## OH-terminated SiO2(101) (α-cristobalite, single silanols, 4.9 OH nm⁻²), etch step (*CH2)(*O)2SiF + H2O(g) → (*CH2)(*O)SiF(OH) + *OH (H2O breaking the Si-O back bond; CH2 in place of one of the site's O neighbours), 1.63 nm² surface cell
r2SCAN+rVV10 results
remark: charges from the smooth valence density
summed Bader partial charge of the atoms supplied by the gas (transition state): -0.05 e
total Bader charge of the gas-derived atoms in the adsorbed product state: -0.11 e

## clean (10-10) facet of GaN, etch step SF4(g) → F (on 1 Ga) + SF3 (on 1 Ga and 1 N) (SF4 breaking its S-F bond), 0.99 nm² surface cell
r2SCAN+rVV10 results
remark: charges from the smooth valence density
total Bader charge of the gas-derived atoms in the adsorbed product state: -0.47 e

## bare β-Ga2O3(010), etch step HF(g) → F (on 1 Ga) + H (on 1 O) (HF splitting its H-F bond, starting over Ga and O), 1.37 nm² cell
r2SCAN+rVV10 results
remark: the surface is metastable, as it has a lower form; charges from the smooth valence density
total Bader charge of the gas-derived atoms in the adsorbed product state: -0.06 e

## β-phase Si3N4 (0001) surface functionalized with OH at 6.0 groups/nm² and NH at 6.0 groups/nm², etch step (*N)2(*NH)Si(OH) + HF(g) → (*N)2SiF(OH)···*NH2 (HF adding across the Si-N back bond (to *NH), with a neighbouring group of the surface as the proton's relay), 1.50 nm² surface cell
r2SCAN+rVV10 results
remark: the surface is metastable, as it has a lower form; charges from the smooth valence density
total Bader charge of the gas-derived atoms in the adsorbed product state: -0.22 e